DFT results

Crystal; Space group; System; Theory; ΔEf [eV per atom]
Ti₂Fe₃Sn; P3̄m1; spin-unpolarized; r2SCAN; -0.13